DFT results

[r²SCAN+U] monoclinic CaVO3 (#15): electron density of states mass = 1.1 m_e, effective density of conduction states at 300 K = 3e+19 per cm³, hole mass = 4.4 m_e, hole density of states mass = 17 m_e, effective density of valence states at 300 K = 1.8e+21 per cm³
[r²SCAN+U] rhombohedral Ba3NiO4 (#148): electron density of states mass = 18 m_e, effective density of conduction states at 300 K = 1.9e+21 per cm³, distance to the next conduction band of its spin = 0.00 eV, hole mass = 2.4 m_e, hole density of states mass = 4.5 m_e, effective density of valence states at 300 K = 2.4e+20 per cm³
[r²SCAN+U] monoclinic KNiCoF6 (#5): electron density of states mass = 28 m_e, effective density of conduction states at 300 K = 3.8e+21 per cm³, distance to the next conduction band of its spin = 0.17 eV, hole density of states mass = 26 m_e, effective density of valence states at 300 K = 3.4e+21 per cm³, distance to the next valence band of its spin = 0.05 eV
[r2SCAN meta-GGA] monoclinic K3BiF7 (#8): electron density of states mass = 10 m_e, effective density of conduction states at 300 K = 8.5e+20 per cm³, hole mass = 19 m_e, hole density of states mass = 17 m_e, effective density of valence states at 300 K = 1.7e+21 per cm³, distance to the next valence band of its spin = 1.48 eV
[r²SCAN+rVV10] tetragonal Ca5P3 (#140): electron density of states mass = 1.4 m_e, effective density of conduction states at 300 K = 4.1e+19 per cm³, distance to the next conduction band of its spin = 0.00 eV, hole mass = 1.0 m_e, hole density of states mass = 1.0 m_e, effective density of valence states at 300 K = 2.6e+19 per cm³
[r²SCAN+U] monoclinic RbK2CrF8 (#10): electron density of states mass = 15 m_e, effective density of conduction states at 300 K = 1.5e+21 per cm³, distance to the next conduction band of its spin = 0.00 eV, distance to the conduction bottom of the other spin = 0.03 eV, hole mass = 34 m_e, hole density of states mass = 17 m_e
[r2SCAN meta-GGA] Na2UPuN4 (P2/m): electron density of states mass = 12 m_e, effective density of conduction states at 300 K = 1.1e+21 per cm³, distance to the next conduction band of its spin = 0.01 eV, distance to the conduction bottom of the other spin = 0.12 eV, hole mass = 3.6 m_e, hole density of states mass = 2.9 m_e
[r²SCAN+U] triclinic CaZnFe(AsO4)2(O2) (#2): electron density of states mass = 22 m_e, effective density of conduction states at 300 K = 2.6e+21 per cm³, distance to the next conduction band of its spin = 1.01 eV, hole mass = 2.6 m_e, hole density of states mass = 6.7 m_e, effective density of valence states at 300 K = 4.4e+20 per cm³